DFT results

Formula  Space group  Theory  Result
Pd5AuSe8  F-43m  r²SCAN  wavelength of the dip in reflectivity 510 nm; R_min at the reflectivity dip 50 %
NiSi3P2  P1  r²SCAN  calculated band gap 0.00 eV
ZrCr2Al4  I4/mmm  r²SCAN  spectral reflectance R(λ) at 450 nm 52 %; spectral reflectance R(λ) at 550 nm 46 %; spectral reflectance R(λ) at 633 nm 51 %; spectral reflectance R(λ) at 650 nm 51 %
KGdBeS3  Cmcm  r²SCAN  hole mass along the a-axis 0.44 m0; m_h* along b 6.7 m0; c-axis hole mass m_h,c 16 m0